crystal, symmetry, system, method, remark, DOS near EF (about ±0.2 eV) [states/eV per atom]
VNb5, #12, -, r²SCAN, -, 1.490
(010) Al2Fe2La2C surface, #12, film 8.4 angstroms in thickness, HSE, -, 0.456
AuPdLaGe2, -, "(100) surface slab, thickness ≈ 9 Å, indices referred to the ordered cell, Cd substituted for the outermost Au", MS-PBEl, doubtful, 0.486
TiSTe, #10, "2D sheet, 2L", rMS-RPBEl, -, 0.251